Task: estimate the harmonic transition-state theory on r²SCAN+rVV10//rev-vdW-DF2 result for the reaction Ru(cod)(CO)3* + O* → Ru(cod)(CO)2* + CO2* on Ru(0001) (cod: 1,5-cyclooctadiene) (remark: the same calculation in rev-vdW-DF2 missed its lab check on barriers; a ligand is bound by another atom than usual; only an estimate, as no saddle converged).
Answer: common logarithm of the rate constant of the forward reaction in s⁻¹ per site, at 200 °C and unit coverages -8.8, common logarithm of the rate constant of the forward reaction in s⁻¹ per site, at 300 °C and unit coverages -4.8 and common logarithm of the rate constant of the forward reaction in s⁻¹ per site, at 400 °C and unit coverages -2.0

Q: What does harmonic transition-state theory on r²SCAN+rVV10//rev-vdW-DF2 give for SiH2Cl2(ads) → SiHCl2(ads) + H(ads) on the Mo(111) surface (remark: the same calculation in rev-vdW-DF2 missed its lab check on barriers; it probably has a faster way to split)?
A: The log10 k_f(200 °C) in s⁻¹ is 12.5, the log10 k_f(300 °C) in s⁻¹ is 12.7, the log10 k_f(400 °C) in s⁻¹ is 12.7, the log10 of the reverse rate constant in s⁻¹ at 300 °C, per site at unit coverages is 3.9 and the log10 of the reaction probability per gas-surface collision at 300 °C is 0.0.

Task: estimate the harmonic transition-state theory on r²SCAN+rVV10//rev-vdW-DF2 result for the reaction Ir(CH2CHCHCH2)(Cp)* + O* → Ir(CH2CHCHCH2)* + cyclo[CH(O)CHCHCHCH]* on Ir(111) (remark: the same calculation in rev-vdW-DF2 missed its lab check on barriers; the path may rise further; only an estimate, as no saddle converged).
Answer: common logarithm of the rate constant of the forward reaction in s⁻¹ per site, at 200 °C and unit coverages 2.8, common logarithm of the rate constant of the forward reaction in s⁻¹ per site, at 300 °C and unit coverages 4.5, common logarithm of the rate constant of the forward reaction in s⁻¹ per site, at 400 °C and unit coverages 5.8 and log10 of the reverse rate constant in s⁻¹ at 300 °C, per site at unit coverages -18.7

Task: estimate the harmonic transition-state theory on r²SCAN+rVV10//rev-vdW-DF2 result for the reaction Rh(CH2CHCH2)3* → Rh(CH2CHCH2)2* + CH2CHCH2* on Rh(111) precovered with 12.7 H per nm² (1.57 nm² cell) (remark: the same calculation in rev-vdW-DF2 missed its lab check on clean surfaces' barriers; DFT didn't follow the whole path; the slab's lower magnetic state isn't used; may be too fast, as any rise to the separated fragments isn't counted).
Answer: log10 k_f(200 °C) in s⁻¹ 10.2, log10 k_f(300 °C) in s⁻¹ 10.6 and log10 k_f(400 °C) in s⁻¹ 10.9